Calculated properties

| Formula | Symmetry | System | Functional | Remark | Result |
|---|---|---|---|---|---|
| Pd2AuSn4 | #166 | at 2.5 GPa | DFT (PBEsol) | - | volume per atom 21.0 A^3/atom |
| NaLi2LaP2 | #164 | - | vdW-DF2 | - | formation energy from the elements -1.05 eV per atom |
| Ba3InO4F | #140 | - | r2SCAN meta-GGA | doubtful | directionally averaged hole effective mass (harmonic mean) 2.423 m₀ |
| AlSiO3 | P-31m | +1.5% biaxial strain in the (0001) plane, other dimensions held | DFT-LDA | - | calculated VBM–CBM gap 5.00 eV |